Simulation summary

Compound	Space group	Method	Result
Ni3Pa2O8	C2/m	r2SCAN+U	incompressibility 153 GPa
BiGaO3	Pm	optB86b-vdW	total magnetic moment per atom 0.00 μB per atom